Simulation summary

We ran DFT-r2SCAN on Cd_Ga in CuAu-I ordered InGaAs2 (space group P-4m2) (alternating In and Ga (001) planes (real alloy largely random), charge state -1) and found that its Bader charge of As (mean over 4 atoms 2.6 Å from the defect's centre) is -0.71 e, its Bader charge of In (mean over 8 atoms 4.2 Å from the defect's centre) is 0.70 e and its Bader charge of Ga (mean over 4 atoms 4.2 Å from the defect's centre) is 0.68 e. We ran DFT-r2SCAN on Cd_Ga in zincblende gallium(III) arsenide (net charge -1 e) and found that its Bader charge of As (mean over 4 atoms 2.6 Å from the defect's centre) is -0.68 e and its Bader charge of Ga (mean over 11 atoms 4.0 Å from the defect's centre) is 0.67 e.